Within r2SCAN, CaAl₂GeO₆ [C2, monoclinic] is found to have a volume of 10.9 Å³ per atom.